According to DD-PBE0 on HSE06 geometries, a tungsten substitutional on aluminum in AlN (aluminum nitride) (charge 0, spin 3/2, about Cs symmetry, nucleus: Al with 4 N at 1.86 to 1.90 Å, 3.31 Å from the atom with the most spin, mean of 2 alike) (remark: the ground state is unsure) has an aluminum-27 nuclear quadrupole coupling eQV_zz/h of 2.35 MHz and a local spin population from Voronoi analysis of 0.013 electrons.